Relaxed structures from a DFT study of a Si vacancy near the interface of pseudomorphic Si0.5Ge0.5 on Si(001)

They can include metastable forms and reference structures, such as a clean host or a free molecule. Learned potentials proposed many of the starting structures, and made any amorphous part.

A periodic cell (Ge60Si179, charge -4), relaxed in r2SCAN:
239
Lattice="12.174 0 0 0 12.174 0 0 0 33.1968" pbc="T T T"
Ge 7.946 0.617 0.663
Si 11.615 1.827 0.661
Si 3.072 3.035 0.719
Si 6.712 4.282 0.652
Ge 10.376 5.482 0.653
Ge 1.861 6.681 0.703
Si 5.504 7.977 0.662
Ge 9.15 9.173 0.684
Ge 0.661 10.317 0.682
Si 4.31 11.581 0.697
Ge 6.099 6.12 2.036
Ge 0.048 0.025 2.097
Si 3.677 1.212 2.094
Ge 7.272 2.463 2.092
Ge 11.016 3.635 2.089
Si 2.434 4.824 2.104
Ge 9.806 7.325 2.12
Si 1.249 8.505 2.117
Si 4.922 9.771 2.077
Si 8.507 10.975 2.104
Si 1.885 0.621 3.502
Si 5.463 1.8 3.503
Ge 9.144 3.05 3.514
Si 0.643 4.264 3.512
Ge 4.25 5.485 3.489
Ge 7.917 6.739 3.519
Si 11.654 7.887 3.512
Ge 3.081 9.16 3.497
Si 6.707 10.376 3.494
Ge 10.339 11.564 3.496
Si 6.092 0.004 4.889
Ge 1.23 2.429 4.934
Ge 4.87 3.622 4.935
Si 0.031 6.066 4.88
Si 3.658 7.311 4.891
Si 7.297 8.573 4.887
Ge 11.003 9.705 4.901
Si 2.479 11.008 4.895
Ge 9.734 1.213 4.985
Ge 8.503 4.877 4.961
Si 7.856 0.619 6.325
Ge 10.399 5.484 6.349
Ge 1.851 6.664 6.305
Ge 5.482 7.911 6.284
Ge 9.128 9.095 6.323
Ge 0.655 10.426 6.329
Si 4.278 11.604 6.27
Si 11.581 1.82 6.375
Si 3.04 3.06 6.359
Si 6.691 4.222 6.353
Ge 3.654 1.217 7.742
Si 7.259 2.413 7.716
Si 10.985 3.626 7.727
Si 2.458 4.85 7.747
Ge 1.198 8.523 7.737
Ge 4.851 9.781 7.699
Ge 8.548 10.99 7.726
Si 0.006 0.04 7.787
Ge 6.078 6.052 7.753
Si 9.713 7.28 7.763
Si 5.478 1.867 9.148
Ge 9.121 3.016 9.082
Si 7.914 6.692 9.129
Si 10.378 11.55 9.146
Si 1.814 0.626 9.166
Ge 0.62 4.242 9.161
Si 4.238 5.442 9.153
Ge 11.519 7.905 9.187
Ge 3.03 9.155 9.181
Ge 6.695 10.368 9.157
Si 4.818 3.636 10.542
Ge 8.496 4.865 10.528
Si 2.389 10.998 10.54
Ge 6.093 0.062 10.584
Ge 9.722 1.179 10.561
Si 1.248 2.416 10.578
Si 0.017 6.074 10.573
Ge 3.644 7.259 10.586
Ge 7.295 8.491 10.577
Si 10.899 9.751 10.562
Ge 0.571 10.363 11.945
Si 7.917 0.617 12.025
Ge 11.585 1.808 11.985
Si 3.034 3.049 11.969
Ge 6.647 4.215 11.972
Ge 10.35 5.489 11.96
Si 1.804 6.634 11.977
Si 5.468 7.877 11.984
Si 9.106 9.179 11.972
Ge 4.198 11.602 11.963
Si 3.622 1.256 13.367
Si 7.306 2.414 13.398
Ge 10.925 3.649 13.432
Si 2.405 4.842 13.38
Ge 6.023 6.065 13.432
Ge 9.659 7.334 13.384
Ge 1.193 8.478 13.353
Ge 4.859 9.719 13.353
Si 8.53 10.971 13.371
Si 12.133 12.148 13.399
Ge 1.801 0.611 14.759
Ge 5.451 1.822 14.798
Si 9.065 3.06 14.806
Si 0.607 4.271 14.78
Si 4.177 5.436 14.823
Si 7.87 6.657 14.814
Ge 11.512 7.942 14.821
Ge 3.035 9.07 14.812
Ge 6.702 10.369 14.79
Si 10.329 11.549 14.769
Ge 9.689 1.204 16.179
Ge 1.187 2.459 16.212
Si 4.821 3.649 16.214
Si 8.464 4.856 16.202
Ge 12.143 6.061 16.218
Si 3.614 7.239 16.221
Ge 7.269 8.483 16.226
Si 10.906 9.778 16.21
Ge 2.402 10.94 16.224
Si 6.037 12.161 16.221
Si 7.846 0.589 17.582
Si 11.522 1.819 17.595
Si 3.036 3.025 17.618
Si 6.634 4.266 17.584
Si 10.275 5.453 17.588
Si 1.806 6.688 17.612
Si 5.401 7.885 17.609
Si 9.116 9.132 17.598
Si 0.542 10.339 17.6
Si 4.24 11.55 17.614
Si 7.25 2.421 18.933
Si 10.904 3.635 18.947
Si 8.468 10.947 18.95
Si 3.596 1.175 18.991
Si 2.408 4.854 18.962
Si 6.009 6.076 18.985
Si 9.702 7.294 18.953
Si 1.163 8.511 18.964
Si 4.794 9.711 18.98
Si 12.13 12.169 18.957
Si 5.436 1.808 20.319
Si 9.076 3.028 20.3
Si 0.572 4.244 20.293
Si 7.858 6.695 20.309
Si 11.523 7.891 20.332
Si 6.642 10.326 20.309
Si 10.301 11.559 20.302
Si 1.766 0.533 20.374
Si 4.174 5.498 20.382
Si 2.964 9.11 20.369
Si 9.695 1.209 21.665
Si 1.184 2.42 21.657
Si 4.836 3.643 21.673
Si 8.489 4.862 21.656
Si 12.164 6.053 21.675
Si 7.227 8.511 21.683
Si 10.905 9.745 21.671
Si 6.022 12.142 21.681
Si 3.479 7.296 21.797
Si 2.284 10.854 21.804
Si 7.871 0.584 23.023
Si 11.534 1.832 23.016
Si 3.02 3.025 23.018
Si 6.673 4.263 23.018
Si 10.315 5.496 22.998
Si 5.392 7.906 23.042
Si 9.084 9.099 23.004
Si 4.186 11.509 23.046
Si 1.603 6.774 23.238
Si 0.45 10.146 23.24
Si 2.443 4.871 24.348
Si 10.025 7.406 24.346
Si 3.627 1.198 24.375
Si 7.302 2.435 24.368
Si 10.972 3.681 24.36
Si 6.151 6.116 24.378
Si 4.692 9.674 24.438
Si 8.482 10.927 24.375
Si 12.126 12.163 24.353
Si 0.299 8.217 25.043
Si 8.083 6.76 25.648
Si 1.8 0.582 25.725
Si 5.473 1.823 25.718
Si 9.148 3.06 25.712
Si 0.645 4.274 25.733
Si 4.291 5.501 25.713
Si 2.749 9.026 25.737
Si 6.621 10.316 25.712
Si 10.33 11.563 25.74
Si 0.147 6.292 26.846
Si 11.172 9.662 26.852
Si 8.589 4.923 27.04
Si 7.381 8.526 27.046
Si 9.753 1.234 27.073
Si 1.239 2.433 27.068
Si 4.902 3.67 27.067
Si 3.688 7.332 27.078
Si 2.46 10.938 27.081
Si 6.103 12.171 27.07
Si 10.489 5.582 28.285
Si 9.292 9.142 28.292
Si 7.937 0.616 28.421
Si 11.593 1.841 28.429
Si 3.074 3.054 28.425
Si 6.754 4.284 28.405
Si 1.868 6.691 28.413
Si 5.546 7.913 28.4
Si 0.618 10.382 28.411
Si 4.283 11.574 28.425
Si 11.015 3.728 29.712
Si 9.797 7.327 29.716
Si 8.604 10.938 29.716
Si 0.039 0.019 29.792
Si 3.686 1.229 29.786
Si 7.338 2.45 29.776
Si 2.473 4.883 29.788
Si 6.125 6.092 29.777
Si 1.256 8.544 29.754
Si 4.918 9.736 29.759
Si 5.507 1.846 31.146
Si 9.19 3.082 31.096
Si 0.65 4.266 31.134
Si 7.965 6.713 31.104
Si 11.603 7.932 31.109
Si 3.086 9.139 31.125
Si 6.756 10.351 31.094
Si 10.385 11.586 31.127
Si 1.869 0.621 31.158
Si 4.301 5.487 31.152
Si 9.802 1.25 32.476
Si 1.263 2.447 32.517
Si 4.882 3.657 32.525
Si 8.526 4.874 32.47
Si 0.036 6.105 32.462
Si 3.701 7.327 32.5
Si 7.324 8.529 32.474
Si 10.99 9.753 32.47
Si 2.511 10.962 32.503
Si 6.107 12.165 32.471

A periodic cell (Ge60Si179, charge -4), relaxed in r2SCAN:
239
Lattice="12.174 0 0 0 12.174 0 0 0 33.1968" pbc="T T T"
Ge 10.327 5.505 0.643
Ge 7.905 0.629 0.666
Si 11.58 1.854 0.651
Si 3.03 3.054 0.712
Si 6.659 4.296 0.653
Ge 1.822 6.699 0.705
Si 5.456 7.994 0.675
Ge 9.111 9.191 0.684
Ge 0.62 10.34 0.684
Si 4.256 11.601 0.714
Ge 6.064 6.135 2.042
Ge 0.017 0.052 2.094
Si 3.64 1.237 2.099
Ge 7.236 2.478 2.091
Ge 10.98 3.658 2.082
Si 2.401 4.841 2.103
Ge 9.777 7.345 2.119
Si 1.218 8.525 2.118
Si 4.885 9.79 2.087
Si 8.474 10.991 2.109
Si 1.855 0.635 3.505
Si 5.436 1.808 3.506
Ge 9.115 3.061 3.51
Si 0.614 4.277 3.509
Ge 4.221 5.492 3.493
Ge 7.891 6.749 3.519
Si 11.629 7.898 3.512
Ge 3.052 9.169 3.504
Si 6.679 10.384 3.498
Ge 10.314 11.578 3.495
Si 6.075 0.014 4.892
Ge 1.211 2.444 4.935
Ge 4.856 3.631 4.938
Si 0.015 6.079 4.88
Si 3.64 7.32 4.896
Si 7.281 8.582 4.89
Ge 10.988 9.719 4.899
Si 2.461 11.021 4.898
Ge 9.717 1.227 4.984
Ge 8.489 4.888 4.961
Si 7.846 0.621 6.325
Ge 10.39 5.486 6.349
Ge 1.84 6.665 6.309
Ge 5.471 7.911 6.287
Ge 9.119 9.098 6.322
Ge 0.644 10.428 6.332
Si 4.267 11.606 6.273
Si 11.569 1.824 6.375
Si 3.029 3.063 6.361
Si 6.682 4.225 6.355
Ge 3.654 1.22 7.743
Si 7.26 2.416 7.716
Si 10.987 3.63 7.729
Si 2.461 4.853 7.75
Ge 1.2 8.526 7.739
Ge 4.851 9.783 7.702
Ge 8.55 10.993 7.726
Si 0.006 0.044 7.787
Ge 6.08 6.055 7.756
Si 9.715 7.284 7.762
Si 5.484 1.861 9.148
Ge 9.128 3.011 9.081
Si 7.922 6.688 9.131
Si 10.385 11.544 9.145
Si 1.822 0.618 9.166
Ge 0.63 4.233 9.164
Si 4.246 5.436 9.157
Ge 11.527 7.897 9.188
Ge 3.036 9.147 9.184
Ge 6.701 10.362 9.157
Si 4.838 3.631 10.546
Ge 8.516 4.861 10.529
Si 2.406 10.992 10.542
Ge 6.11 0.056 10.584
Ge 9.741 1.176 10.559
Si 1.271 2.408 10.581
Si 0.038 6.068 10.573
Ge 3.661 7.252 10.592
Ge 7.312 8.486 10.579
Si 10.918 9.747 10.561
Ge 0.593 10.348 11.946
Si 7.941 0.604 12.02
Ge 11.612 1.791 11.982
Si 3.062 3.03 11.976
Ge 6.674 4.203 11.973
Ge 10.378 5.473 11.96
Si 1.827 6.616 11.984
Si 5.492 7.865 11.989
Si 9.131 9.169 11.97
Ge 4.22 11.588 11.965
Si 3.662 1.238 13.377
Si 7.344 2.401 13.396
Ge 10.967 3.631 13.429
Si 2.439 4.822 13.387
Ge 6.058 6.052 13.436
Ge 9.7 7.323 13.376
Ge 1.226 8.464 13.355
Ge 4.89 9.71 13.358
Si 8.566 10.963 13.369
Si 12.167 12.134 13.4
Ge 1.838 0.588 14.762
Ge 5.504 1.8 14.805
Si 9.114 3.027 14.801
Si 0.646 4.239 14.79
Si 4.217 5.41 14.828
Si 7.919 6.64 14.803
Ge 11.551 7.922 14.823
Ge 3.071 9.049 14.816
Ge 6.742 10.358 14.786
Si 10.368 11.53 14.772
Ge 9.745 1.181 16.193
Ge 1.225 2.423 16.23
Si 4.865 3.62 16.223
Si 8.524 4.831 16.177
Ge 0.018 6.038 16.215
Si 3.659 7.215 16.221
Ge 7.328 8.471 16.206
Si 10.957 9.761 16.211
Ge 2.449 10.923 16.228
Si 6.114 12.148 16.238
Si 7.934 0.548 17.624
Si 11.573 1.768 17.63
Si 3.078 2.984 17.632
Si 6.709 4.231 17.557
Si 10.326 5.42 17.578
Si 1.852 6.663 17.616
Si 5.468 7.864 17.58
Si 9.166 9.114 17.592
Si 0.593 10.316 17.609
Si 4.301 11.544 17.598
Si 7.318 2.405 18.938
Si 6.098 6.046 18.934
Si 9.755 7.269 18.925
Si 4.881 9.704 18.93
Si 3.638 1.134 19.015
Si 10.954 3.607 18.951
Si 2.446 4.819 18.964
Si 1.222 8.49 18.966
Si 8.592 10.904 19.011
Si 0.017 12.117 19.012
Si 5.491 1.807 20.304
Si 9.146 2.987 20.322
Si 0.612 4.192 20.313
Si 4.275 5.455 20.303
Si 7.922 6.673 20.288
Si 11.555 7.865 20.312
Si 3.065 9.129 20.307
Si 6.707 10.318 20.293
Si 1.833 0.446 20.437
Si 10.443 11.429 20.438
Si 0.032 6.046 21.644
Si 3.629 7.282 21.636
Si 6.105 12.159 21.65
Si 9.787 1.152 21.685
Si 1.222 2.359 21.677
Si 4.87 3.636 21.659
Si 8.539 4.844 21.654
Si 7.296 8.499 21.654
Si 11.151 9.593 21.871
Si 2.357 10.737 21.882
Si 7.929 0.588 23.014
Si 3.012 3.118 23.013
Si 6.695 4.269 23.007
Si 10.372 5.446 23.006
Si 1.723 6.987 22.987
Si 5.446 7.938 22.996
Si 9.137 9.092 22.984
Si 4.261 11.583 22.987
Si 11.626 1.66 23.07
Si 0.911 9.441 23.681
Si 3.626 1.255 24.349
Si 10.984 3.585 24.346
Si 2.371 5.042 24.287
Si 6.066 6.112 24.349
Si 7.306 2.435 24.355
Si 9.739 7.294 24.368
Si 4.862 9.783 24.371
Si 8.552 10.936 24.363
Si 0.101 11.888 24.371
Si 11.638 8.144 25.48
Si 2.845 9.283 25.48
Si 1.794 0.656 25.715
Si 5.458 1.861 25.701
Si 9.132 3.063 25.709
Si 0.6 4.347 25.68
Si 4.205 5.549 25.678
Si 7.895 6.715 25.705
Si 6.702 10.371 25.706
Si 10.367 11.598 25.723
Si 12.167 6.262 26.921
Si 3.546 7.45 26.919
Si 1.212 2.513 27.041
Si 4.843 3.711 27.037
Si 2.446 11.005 27.041
Si 6.078 0.031 27.06
Si 9.73 1.245 27.068
Si 8.512 4.898 27.058
Si 7.289 8.547 27.066
Si 10.926 9.755 27.053
Si 10.369 5.572 28.346
Si 5.398 7.967 28.343
Si 7.898 0.648 28.422
Si 11.566 1.883 28.405
Si 3.032 3.097 28.413
Si 6.674 4.299 28.409
Si 1.801 6.772 28.353
Si 9.111 9.164 28.429
Si 0.6 10.396 28.386
Si 4.249 11.605 28.42
Si 10.958 3.73 29.736
Si 2.42 4.945 29.741
Si 6.034 6.142 29.734
Si 0.004 0.046 29.761
Si 3.641 1.264 29.773
Si 7.279 2.472 29.78
Si 9.717 7.336 29.772
Si 1.204 8.577 29.756
Si 4.855 9.769 29.761
Si 8.503 10.995 29.783
Si 1.825 0.644 31.144
Si 5.454 1.867 31.15
Si 9.128 3.096 31.108
Si 0.611 4.306 31.114
Si 4.238 5.524 31.134
Si 7.868 6.734 31.112
Si 11.553 7.956 31.116
Si 3.033 9.168 31.13
Si 6.67 10.379 31.133
Si 10.349 11.614 31.119
Si 6.041 0.022 32.495
Si 9.76 1.269 32.48
Si 1.224 2.479 32.498
Si 4.828 3.689 32.511
Si 8.461 4.895 32.47
Si 12.169 6.129 32.462
Si 3.656 7.354 32.501
Si 7.268 8.553 32.49
Si 10.948 9.782 32.47
Si 2.463 10.993 32.504

A periodic cell (Ge60Si179, charge -3, net moment 1 μB), relaxed in r2SCAN:
239
Lattice="12.174 0 0 0 12.174 0 0 0 33.1968" pbc="T T T"
Ge 7.944 0.619 0.664
Si 11.614 1.828 0.662
Si 3.071 3.037 0.72
Si 6.711 4.283 0.653
Ge 10.375 5.484 0.653
Ge 1.861 6.682 0.702
Si 5.502 7.978 0.662
Ge 9.148 9.174 0.685
Ge 0.659 10.318 0.682
Si 4.309 11.582 0.698
Ge 6.098 6.121 2.037
Ge 0.046 0.026 2.097
Si 3.677 1.213 2.094
Ge 7.271 2.464 2.093
Ge 11.014 3.637 2.089
Si 2.433 4.827 2.104
Ge 9.805 7.327 2.119
Si 1.248 8.505 2.115
Si 4.921 9.772 2.077
Si 8.505 10.977 2.104
Si 1.884 0.621 3.501
Si 5.463 1.801 3.504
Ge 9.143 3.05 3.514
Si 0.642 4.265 3.513
Ge 4.249 5.487 3.489
Ge 7.916 6.739 3.519
Si 11.653 7.887 3.511
Ge 3.08 9.159 3.496
Si 6.705 10.376 3.495
Ge 10.337 11.564 3.497
Si 6.091 0.005 4.891
Ge 1.231 2.43 4.934
Ge 4.87 3.624 4.935
Si 0.031 6.068 4.882
Si 3.658 7.312 4.893
Si 7.297 8.573 4.888
Ge 11.001 9.706 4.901
Si 2.478 11.008 4.896
Ge 9.733 1.215 4.985
Ge 8.502 4.878 4.96
Si 7.856 0.62 6.325
Ge 10.398 5.483 6.347
Ge 1.851 6.665 6.307
Ge 5.481 7.911 6.285
Ge 9.128 9.095 6.322
Ge 0.653 10.425 6.33
Si 4.275 11.604 6.272
Si 11.581 1.819 6.373
Si 3.04 3.06 6.36
Si 6.69 4.223 6.352
Ge 3.654 1.217 7.743
Si 7.259 2.414 7.717
Si 10.986 3.626 7.727
Si 2.458 4.851 7.747
Ge 1.199 8.524 7.737
Ge 4.85 9.781 7.7
Ge 8.547 10.989 7.726
Si 0.005 0.039 7.786
Ge 6.078 6.053 7.753
Si 9.714 7.28 7.761
Si 5.478 1.865 9.149
Ge 9.121 3.015 9.083
Si 7.914 6.692 9.129
Si 10.376 11.549 9.146
Si 1.814 0.624 9.165
Ge 0.62 4.241 9.161
Si 4.238 5.443 9.154
Ge 11.52 7.904 9.186
Ge 3.029 9.154 9.181
Ge 6.694 10.368 9.156
Si 4.819 3.637 10.543
Ge 8.498 4.866 10.528
Si 2.39 10.997 10.541
Ge 6.093 0.061 10.584
Ge 9.722 1.179 10.561
Si 1.249 2.415 10.579
Si 0.018 6.074 10.572
Ge 3.644 7.26 10.586
Ge 7.296 8.491 10.575
Si 10.9 9.751 10.562
Ge 0.57 10.362 11.945
Si 7.917 0.615 12.023
Ge 11.585 1.806 11.984
Si 3.034 3.047 11.969
Ge 6.648 4.215 11.971
Ge 10.351 5.489 11.96
Si 1.804 6.634 11.977
Si 5.47 7.876 11.982
Si 9.106 9.178 11.971
Ge 4.199 11.6 11.963
Si 3.622 1.253 13.367
Si 7.306 2.413 13.397
Ge 10.927 3.649 13.431
Si 2.407 4.842 13.38
Ge 6.025 6.066 13.432
Ge 9.661 7.333 13.384
Ge 1.192 8.478 13.353
Ge 4.86 9.718 13.353
Si 8.531 10.971 13.372
Si 12.134 12.147 13.399
Ge 1.801 0.609 14.76
Ge 5.452 1.82 14.797
Si 9.065 3.058 14.805
Si 0.608 4.269 14.78
Si 4.18 5.436 14.822
Si 7.871 6.656 14.815
Ge 11.513 7.94 14.821
Ge 3.035 9.069 14.811
Ge 6.702 10.367 14.79
Si 10.329 11.548 14.77
Ge 9.69 1.204 16.178
Ge 1.188 2.457 16.212
Si 4.822 3.648 16.212
Si 8.466 4.856 16.201
Ge 12.145 6.06 16.217
Si 3.615 7.239 16.22
Ge 7.27 8.482 16.226
Si 10.907 9.776 16.209
Ge 2.403 10.939 16.223
Si 6.038 12.16 16.221
Si 7.848 0.587 17.581
Si 11.523 1.818 17.594
Si 3.038 3.023 17.617
Si 6.634 4.265 17.584
Si 10.277 5.452 17.587
Si 1.808 6.687 17.611
Si 5.402 7.883 17.608
Si 9.116 9.131 17.597
Si 0.544 10.338 17.599
Si 4.241 11.548 17.613
Si 7.251 2.42 18.933
Si 10.905 3.634 18.948
Si 3.598 1.174 18.991
Si 2.409 4.853 18.961
Si 6.01 6.075 18.985
Si 9.704 7.293 18.953
Si 1.164 8.51 18.963
Si 4.796 9.71 18.98
Si 8.469 10.947 18.95
Si 12.13 12.168 18.956
Si 5.438 1.807 20.319
Si 9.077 3.028 20.3
Si 0.573 4.242 20.292
Si 7.859 6.694 20.309
Si 11.524 7.889 20.332
Si 6.643 10.325 20.309
Si 10.302 11.558 20.302
Si 1.766 0.532 20.373
Si 4.174 5.496 20.382
Si 2.965 9.109 20.369
Si 9.696 1.208 21.665
Si 1.185 2.418 21.656
Si 4.838 3.641 21.673
Si 8.49 4.862 21.656
Si 12.165 6.052 21.674
Si 7.229 8.509 21.683
Si 10.906 9.744 21.671
Si 6.023 12.141 21.681
Si 3.48 7.296 21.797
Si 2.285 10.853 21.803
Si 7.872 0.583 23.023
Si 11.534 1.831 23.016
Si 3.021 3.023 23.017
Si 6.675 4.263 23.018
Si 10.317 5.495 22.998
Si 5.393 7.905 23.042
Si 9.086 9.099 23.005
Si 4.185 11.509 23.046
Si 1.604 6.772 23.238
Si 0.451 10.145 23.241
Si 2.445 4.87 24.348
Si 10.028 7.406 24.346
Si 3.627 1.197 24.375
Si 7.303 2.435 24.368
Si 10.973 3.68 24.36
Si 6.153 6.116 24.378
Si 4.692 9.673 24.437
Si 8.482 10.928 24.376
Si 12.126 12.163 24.353
Si 0.297 8.216 25.044
Si 8.084 6.761 25.649
Si 1.799 0.582 25.724
Si 5.473 1.824 25.718
Si 9.148 3.061 25.712
Si 0.645 4.275 25.733
Si 4.292 5.501 25.713
Si 2.748 9.027 25.737
Si 6.62 10.316 25.712
Si 10.329 11.564 25.741
Si 0.147 6.293 26.845
Si 11.172 9.663 26.852
Si 8.589 4.923 27.041
Si 7.381 8.527 27.046
Si 9.752 1.236 27.074
Si 1.238 2.433 27.068
Si 4.902 3.67 27.066
Si 3.687 7.332 27.078
Si 2.458 10.939 27.081
Si 6.102 12.172 27.07
Si 10.488 5.584 28.286
Si 9.291 9.143 28.292
Si 7.935 0.617 28.422
Si 11.592 1.843 28.43
Si 3.073 3.055 28.425
Si 6.753 4.285 28.404
Si 1.867 6.692 28.413
Si 5.544 7.914 28.4
Si 0.616 10.383 28.412
Si 4.281 11.575 28.425
Si 11.015 3.73 29.714
Si 9.796 7.329 29.717
Si 8.604 10.94 29.718
Si 0.038 0.021 29.792
Si 3.685 1.23 29.786
Si 7.337 2.452 29.777
Si 2.472 4.884 29.788
Si 6.124 6.094 29.776
Si 1.255 8.545 29.754
Si 4.917 9.737 29.759
Si 5.505 1.847 31.147
Si 9.188 3.083 31.096
Si 0.65 4.267 31.135
Si 7.964 6.715 31.105
Si 11.601 7.933 31.109
Si 3.085 9.14 31.124
Si 6.755 10.352 31.094
Si 10.384 11.587 31.128
Si 1.867 0.622 31.158
Si 4.3 5.488 31.151
Si 9.8 1.252 32.477
Si 1.262 2.449 32.518
Si 4.88 3.659 32.526
Si 8.525 4.876 32.47
Si 0.035 6.107 32.463
Si 3.7 7.328 32.5
Si 7.323 8.531 32.475
Si 10.988 9.755 32.472
Si 2.509 10.964 32.504
Si 6.107 12.167 32.472
